First-principles data

TiNbCoSi2 in C2/m by BEEF-vdW -> N(E) within ~0.4 eV of EF 0.654 states/eV per atom
tetragonal Ba122, barium-site calcium, 1 in every 5 substituted by SCAN -> N(E) within ~0.4 eV of EF 0.752 states/eV per atom